Calculated properties

Crystal	Space group	Case	Functional	Remark	ΔE_sub [eV]
LuCuPbSe3	Cmcm	Hf replacing Lu, on 1 of 6 sublattice sites	optB88-vdW	doubtful: it includes the strain energy of another functional's geometry	1.6